{"compound": "HfSi2O6", "space_group": "C222, orthorhombic", "method": "AM05", "computed band gap [eV]": 5.22}
{"compound": "Ta2W2Cu", "space_group": "I4/mmm, tetragonal", "method": "HSE06", "stiffness matrix element C33 [GPa]": 287.2, "stiffness matrix element C44 [GPa]": 97.58, "isotropic Poisson ratio (VRH)": 0.351, "longitudinal acoustic velocity (polycrystalline average) [km/s]": 4.574, "transverse wave speed cT in a polycrystalline solid [km/s]": 2.190, "θD from elastic constants [K]": 291.0}
{"compound": "BaSr3O8", "space_group": "Pmm2, orthorhombic", "system": "shear strain of +1.12% between the [001] and [100] directions", "method": "HSE06", "reflectance R at λ = 589 nm [%]": 6.031, "refractive index at 589 nm": 1.651, "extinction coefficient κ (λ = 589 nm)": 0.000, "refractive index at 193 nm": 1.805, "extinction coefficient κ (λ = 193 nm)": 0.164}
{"compound": "AsNO", "space_group": "Cc, monoclinic", "method": "r2SCAN", "bulk modulus B [GPa]": 45}
{"compound": "Sc3Ti3Rh4In6", "space_group": "Amm2", "system": "on the lattice of Hf3Sc3Rh4In6", "method": "vdW-DF-C09", "DOS within ~0.4 eV of EF [states/eV per atom]": 0.679}
{"compound": "Nb3Cr2", "space_group": "I4/mmm, tetragonal", "method": "r2SCAN+rVV10", "DOS within ~0.2 eV of EF [states/eV per atom]": 0.998}
{"compound": "Mg3HgZn4Se8", "space_group": "P3m1, trigonal", "system": "(0001) plane strained biaxially by -2%", "method": "HSE06", "lattice strain Δd/d0 of the (0001) planes [%]": 1.451}
{"compound": "C22H12N2O2S", "space_group": "P-1, triclinic", "system": "pressurized to 1 GPa", "method": "DSH", "computed band gap [eV]": 2.30}
{"compound": "SnZnSeTe", "space_group": "P21/m", "method": "rev-vdW-DF2", "enthalpy of formation [eV/atom]": -0.36}
{"compound": "CdZrSi2O7", "space_group": "C2, monoclinic", "system": "uniaxial ε_[100] = -4.5%, ε⊥ = 0", "method": "HSE06", "⟨dNN⟩ [Å]": 1.704, "minimum distance from Cd to its nearest neighbors [Å]": 2.176, "longest Cd bond length in the first coordination shell [Å]": 2.240}
{"compound": "Ba7Bi3S2", "space_group": "I4/mmm", "method": "r2SCAN", "computed band gap [eV]": 0.00}
{"compound": "Ir2PtAl3", "space_group": "Cmmm", "method": "HISS", "remark": "doubtful: the average over energy may be far from the value at the Fermi level itself, and can even change the other way", "DOS within ~0.2 eV of EF [states/eV per atom]": 0.166}
{"compound": "In2GaBP4", "space_group": "Amm2, orthorhombic", "method": "PBEsol", "computed band gap [eV]": 0.36}
{"compound": "ScAu6Zn", "space_group": "Cm, monoclinic", "method": "HSE12s", "computed band gap [eV]": 0.00}
{"compound": "Pd8InSn2", "space_group": "C2/m", "method": "HSE06", "atomic volume [Å3/atom]": 16.4}
{"compound": "Ga2Mg5Bi", "space_group": "I4/mmm", "system": "+1.6% biaxial strain in the (001) plane", "method": "LDA", "computed band gap [eV]": 0.00}
{"compound": "Si2CSn", "space_group": "Pmm2", "system": "at 4.5 GPa", "method": "PET-OMat-S (machine-learned potential)", "atomic volume [Å3/atom]": 16.5}
{"compound": "Hf6AlGaP", "space_group": "P-6, hexagonal", "method": "PBEsol", "DOS within ~0.2 eV of EF [states/eV per atom]": 0.734}
{"compound": "Ni3In2Se2 shandite", "system": "ε_[1-100] = +0.5%, uniaxial", "method": "PBEsol", "atomic volume [Å3/atom]": 16.6}
{"compound": "ZrSeS", "space_group": "P-4m2, tetragonal", "system": "uniaxial ε_[100] = +1%, ε⊥ = 0", "method": "PET-MAD-S 1.6 (machine-learned potential)", "ΔE vs. the undeformed cell [meV per atom]": 0.617, "σ (uniaxial, tension positive) [GPa]": 0.794}
{"compound": "Ba2Bi2O7", "space_group": "C2/m, monoclinic", "method": "r2SCAN", "electron band mass [m_0]": 0.62}
{"compound": "CaZn2O3", "space_group": "Immm, orthorhombic", "system": "pressurized to 5 GPa", "method": "HSE06+BSE", "n at 589 nm including e–h interaction": 2.083}
{"compound": "Ag2HgSiS4", "space_group": "Pmn21, orthorhombic", "method": "PBE0", "computed minimum direct band gap [eV]": 2.418, "optical transition energy (median) [eV]": 7.428}
{"compound": "TaNb2WC4", "space_group": "R-3m, rhombohedral", "system": "R-3m ordering, 20% unlike pairs", "method": "OFR2", "remark": "doubtful: it includes the strain energy of another functional's geometry", "enthalpy of formation [eV/atom]": -0.48}